crystal; symmetry; method; result
Co5Mn3; #65; r²SCAN; computed band gap 0.0 eV
C8H6CdClN3O3S; P21; r2SCAN+rVV10; "shear modulus 9.0 GPa; Young's modulus 24.3 GPa; Poisson ratio 0.35; density 2.38 g/cm³; hydrostatic bulk modulus 24.5 GPa; universal anisotropy index 7.6"